α-cristobalite SiO2(101) with 4.9 F per nm², after adding 0.6 HF per nm², recoil ejection of SiF(OH) from the surface, whole SiF(OH) group kicked along the outward surface normal, 2 Si–O bonds to the surface, group's Si atom 1.47 Å below the topmost atom, 1.63 nm² cell, 0 K; r²SCAN molecular dynamics (remark: not checked against measurements); kinetic energy left in the outward centre-of-mass motion of SiFO(OH) once free of the surface, estimated for a recoil of 17.18 eV: 0.44 eV; kinetic energy left in the outward centre-of-mass motion of SiFO(OH) once free of the surface, estimated for a recoil of 18.13 eV: 1.37 eV; kinetic energy left in the outward centre-of-mass motion of SiFO(OH) once free of the surface, estimated for a recoil of 19.19 eV: 2.38 eV